{"compound": "tetragonal Au6PtIn", "space_group": "I4/mmm, No. 139", "method": "DFT-r2SCAN", "volume [Å³/atom]": 18}
{"compound": "tetragonal Ru8Nb", "space_group": "I4/mmm, No. 139", "method": "OFR2", "volume [Å³/atom]": 14}
{"compound": "orthorhombic Au3B2", "space_group": "Imma, No. 74", "method": "SG4", "calculated band-gap energy [eV]": 0.0}
{"compound": "monoclinic Al3Ga2AsSb4", "space_group": "Cm, No. 8", "method": "sX-LDA", "calculated lowest direct band-gap energy E_dir [eV]": 0.801}
{"compound": "tetragonal Sn2NiCoCa", "space_group": "I-4m2, No. 119", "method": "PET-OMat-S (machine-learned potential)", "minimum optical phonon frequency ω_min at the Γ point (imaginary modes negative) [cm⁻¹]": 45.35}
{"compound": "triclinic Al3In3P2Sb3As", "space_group": "P1, No. 1", "method": "DFT-PBEsol", "m_e* [m_e]": 0.06}
{"compound": "ζ-diiron nitride", "method": "PET-OMat-S (machine-learned potential)", "energy relative to the P-31m phase [meV per atom]": -7.45}
{"compound": "orthorhombic TeSeO4", "space_group": "Pmmn, No. 59", "method": "HSE06+D3(BJ)", "calculated band-gap energy [eV]": 3.4}